At the DFT-PBEsol level, substitutional lithium on the silver site in wurtz-stannite Ag$_2$CdSnS$_4$ (1 in 8) shows a substitution energy of -2.06 eV.

According to DFT (LDA), substitutional tungsten on the scandium site (next to 4 Ga, 3 Pd and 1 Rh) in Sc$_4$RhPdGa$_2$ (R$\bar{3}$m) (1 in 16) (remark: doubtful: it includes the strain energy of another functional's geometry) has a substitution energy of 2.48 eV.

According to DFT-HSE06, substitutional nickel on the cobalt site in V$_2$Mn$_3$CoSi$_2$ (R3m) (1 in 4) has a substitution energy of 0.56 eV.

At the DFT-PBEsol level, substitutional zirconium on the yttrium site in YPdGe$_2$ (P2$_1$/m) (1 in 8) shows a substitution energy of 1.11 eV.

According to DFT-PBEsol, substitutional iron on the palladium site (site 2 of 3) in PtPd$_5$ (P$\bar{6}$m2) (1 in 45) (remark: doubtful) has a substitution energy of -0.79 eV.

At the DFT-HSE06 level, substitutional tantalum on the rhodium site in B2 RhIn (1 in 16) shows a substitution energy of 3.15 eV.

At the DFT-r2SCAN level, substitutional silicon on the aluminum site in LuAlO$_3$ (Imma) (1 in 8) shows a substitution energy of 4.33 eV.

At the DFT (LDA) level, substitutional platinum on the germanium site in perovskite ZnGeO$_3$ (Pnma) (1 in 8) (remark: doubtful: it includes the strain energy of another functional's geometry) shows a substitution energy of 3.34 eV.

According to DFT-PBEsol, Ga substituting for Pt in CoPtGe4 (R-3m) (1 in 4) has a substitution energy of 1.78 eV.

At the rVV10 level, substitutional arsenic on the tantalum site (site 2 of 2) in 6R-TaS$_2$ (R3m) (1 in 8) shows a substitution energy of 3.78 eV.

According to PET-OMat-S (machine-learned potential), substitutional tin on the gallium site (site 4 of 4) in Ga$_4$Al$_2$BP$_7$ (R3m) (1 in 16) has a substitution energy of 1.08 eV.

According to r2SCAN+SOC, substitutional silver on the copper site in MgCu$_2$GeTe$_4$ (I$\bar{4}$2m) (1 in 10) (remark: doubtful: it includes the strain energy of another functional's geometry) has a substitution energy of 0.08 eV.

According to DFT-r2SCAN, Si substituting for In in InGaAlSb3 (P2) (1 in 4) (remark: doubtful) has a substitution energy of 1.48 eV.

According to vdW-DF3-opt2, substitutional tantalum on the molybdenum site in W$_3$MoSe$_4$Te$_4$ (P$\bar{6}$m2) (1 in 4) (remark: doubtful: it includes the strain energy of another functional's geometry) has a substitution energy of -0.68 eV.

According to MACE-MPA-0 (machine-learned potential), substitutional arsenic on the selenium site (site 1 of 2) in Ta$_2$WSe$_2$Te$_4$ (P3m1) (1 in 8) (remark: doubtful: it includes the strain energy of another functional's geometry) has a substitution energy of 1.27 eV.

According to r2SCAN+rVV10, substitutional sulfur on the fluorine site (site 1 of 2) in MgMoF$_6$ (C2/m) (1 in 24) has a substitution energy of 4.16 eV.